{"compound": "AlAs4Ga5P2", "space_group": "R3, No. 146", "method": "MACE-MPA-0 (machine-learned potential)", "formation energy from the elements [eV atom⁻¹]": -0.4}
{"compound": "Rb3S2Se2Ta", "space_group": "Fmm2, No. 42", "method": "r2SCAN+D3(BJ)", "remark": "doubtful: it includes the strain energy of another functional's geometry", "formation energy from the elements [eV atom⁻¹]": -1.4}
{"compound": "intermetallic Pd5Hf", "space_group": "Cmmm, No. 65", "method": "PBEsol", "formation energy from the elements [eV atom⁻¹]": -0.6}
{"compound": "niobium molybdenum sulfide (Nb3MoS8)", "space_group": "R3m, No. 160", "method": "r²SCAN", "remark": "doubtful: it includes the strain energy of another functional's geometry", "formation energy from the elements [eV atom⁻¹]": -1.2}
{"compound": "HgS2Te2Zn3", "space_group": "Cm, No. 8", "method": "r²SCAN", "formation energy from the elements [eV atom⁻¹]": -0.5}
{"compound": "lithium lanthanum aluminum oxide (Li2LaAlO4)", "space_group": "I-42m, No. 121", "method": "r2SCAN+D3(BJ)-ATM", "formation energy from the elements [eV atom⁻¹]": -3.0}
{"compound": "Fe4Ga4GeSi", "space_group": "C2/m, No. 12", "method": "optB86b-vdW", "remark": "not the ground state; doubtful: it includes the strain energy of another functional's geometry", "formation energy from the elements [eV atom⁻¹]": -0.1}
{"compound": "Hg2Mg4S5Te", "space_group": "P1, No. 1", "method": "PBEsol", "formation energy from the elements [eV atom⁻¹]": -0.9}